Calculations on CaPd₂Si₃ (No. 12) with r²SCAN yield an interband part of Im ε(ω) at a photon energy of 3 eV of 11 and an interband part of Im ε(ω) at a photon energy of 5 eV of 7.1. With r²SCAN, we obtain for Ca₂Pd₃AgGe₄ (No. 115) an interband part of Im ε(ω) at a photon energy of 0.5 eV of 76, an interband part of Im ε(ω) at a photon energy of 0.75 eV of 45, an interband part of Im ε(ω) at a photon energy of 1 eV of 33, an interband part of Im ε(ω) at a photon energy of 1.25 eV of 24, an interband part of Im ε(ω) at a photon energy of 1.5 eV of 18 and an interband part of Im ε(ω) at a photon energy of 2 eV of 8.7. With r²SCAN, we obtain for TaV₃Ru₄ (No. 166) an interband part of Im ε(ω) at a photon energy of 0.5 eV of 84, an interband part of Im ε(ω) at a photon energy of 0.75 eV of 71, an interband part of Im ε(ω) at a photon energy of 1 eV of 48, an interband part of Im ε(ω) at a photon energy of 1.25 eV of 35, an interband part of Im ε(ω) at a photon energy of 1.5 eV of 32 and an interband part of Im ε(ω) at a photon energy of 2 eV of 33. With r²SCAN, we obtain for L21 NdAu₂In an interband part of Im ε(ω) at a photon energy of 3 eV of 8.2 and an interband part of Im ε(ω) at a photon energy of 5 eV of 6.3. Calculations on Ru5Al4Ge (P4/mmm) with r²SCAN yield an interband part of Im ε(ω) at a photon energy of 0.5 eV of 18, an interband part of Im ε(ω) at a photon energy of 0.75 eV of 5.5, an interband part of Im ε(ω) at a photon energy of 1 eV of 2.8, an interband part of Im ε(ω) at a photon energy of 1.25 eV of 1.9, an interband part of Im ε(ω) at a photon energy of 1.5 eV of 1.4 and an interband part of Im ε(ω) at a photon energy of 2 eV of 3.7. Calculations on FeRhIrZn (F-43m) with r²SCAN yield an interband part of Im ε(ω) at a photon energy of 3 eV of 19 and an interband part of Im ε(ω) at a photon energy of 5 eV of 6.6. Calculations on La₃Cu₂Ag₄ (No. 12) with r²SCAN yield an interband part of Im ε(ω) at a photon energy of 0.5 eV of 48, an interband part of Im ε(ω) at a photon energy of 0.75 eV of 45, an interband part of Im ε(ω) at a photon energy of 1 eV of 53, an interband part of Im ε(ω) at a photon energy of 1.25 eV of 40, an interband part of Im ε(ω) at a photon energy of 1.5 eV of 16 and an interband part of Im ε(ω) at a photon energy of 2 eV of 6.9. With r²SCAN, we obtain for Mg2Ru5SiP2 (P4/mbm) an interband part of Im ε(ω) at a photon energy of 0.5 eV of 42, an interband part of Im ε(ω) at a photon energy of 0.75 eV of 27, an interband part of Im ε(ω) at a photon energy of 1 eV of 14, an interband part of Im ε(ω) at a photon energy of 1.25 eV of 13, an interband part of Im ε(ω) at a photon energy of 1.5 eV of 14 and an interband part of Im ε(ω) at a photon energy of 2 eV of 13.